Calculated properties

1. HgSbAs (R3m), (11-20)-oriented surface, 7.8-Å-thick slab: PBEsol average nearest-neighbor distance 2.737 Å, film thickness (nucleus to nucleus) 6.769 Å, shortest interatomic contact 2.605 Å
2. InNiBi (F-43m), (110)-oriented surface, 11.2-Å-thick slab: r²SCAN average nearest-neighbor distance 2.678 Å, film thickness (nucleus to nucleus) 9.242 Å, shortest interatomic contact 2.546 Å